Simulation summary

When monoclinic PdTiSe2 (P2_1/c) is calculated with r²SCAN+rVV10, the ⟨q_Bader⟩(Pd) is -0.31 e, the ⟨q_Bader⟩(Ti) is 1.62 e and the ⟨q_Bader⟩(Se) is -0.65 e.
When hexagonal RbClF2 (P6_3/mmc) is calculated with r2SCAN meta-GGA, the energy separation ΔE to the next valence band is 0.00 eV.
We ran r2SCAN meta-GGA on monoclinic Pd6Cu2Ge (C2/m) and found that its principal EFG component Vzz at the Cu site is -0.76 ×10²¹ V/m², its asymmetry parameter of the electric field gradient at Cu is 0.27, its Cu quadrupolar coupling constant CQ (absolute value) is 4.03 MHz, its Cu NQR frequency ν_NQR (highest line) is 2.04 MHz, its principal EFG component Vzz at the Ge site is 7.31 ×10²¹ V/m² and its asymmetry parameter of the electric field gradient at Ge is 0.76.
When LaScPt2Sn2 (P-3m1) is calculated with r2SCAN meta-GGA, the La 5d projected DOS at the Fermi level (states/eV per La atom) is 0.52, the La 4f projected DOS at the Fermi level (states/eV per La atom) is 0.061, the Sc 3d projected DOS at the Fermi level (states/eV per Sc atom) is 0.32, the Pt 5d projected DOS at the Fermi level (states/eV per Pt atom) is 0.17, the Sn 5s projected DOS at the Fermi level (states/eV per Sn atom) is 0.009 and the Sn 5p projected DOS at the Fermi level (states/eV per Sn atom) is 0.26.
We ran r2SCAN meta-GGA on WPt2Ge3 (Pmc21) and found that its tungsten 5d occupation number per atom is 5.2, its DOS-weighted average of E − EF over occupied W 5d states is -3.04 eV, its platinum 5d occupation number per atom is 8.9, its DOS-weighted average of E − EF over occupied Pt 5d states is -4.29 eV, its germanium 4s occupation number per atom is 1.4 and its DOS-weighted average of E − EF over occupied Ge 4s states is -9.65 eV.
We ran r²SCAN+rVV10 on trigonal Ni2GaTe3 (P-3m1) and found that its nickel 3d occupation number per atom is 8.9, its DOS-weighted average of E − EF over occupied Ni 3d states is -2.47 eV, its gallium 4s occupation number per atom is 1.7, its DOS-weighted average of E − EF over occupied Ga 4s states is -5.55 eV, its gallium 4p occupation number per atom is 1.7 and its tellurium 5s occupation number per atom is 1.8.
When Rb2Y2SeS3 (P3m1) is calculated with HSE06 hybrid DFT, the theoretical min. direct gap is 3.67 eV, the bandgap calculated with spin–orbit coupling (SOC) is 2.77 eV and the theoretical minimum vertical band gap in the presence of SOC is 3.63 eV.
When tetragonal La2Ag3Zn4Ga (P-4m2) is calculated with r2SCAN meta-GGA, the C_abs/V of a small sphere in water (400–700 nm) is 26 μm²/μm³ and the C_abs/V of a small sphere in water (700–1350 nm) is 4.4 μm²/μm³.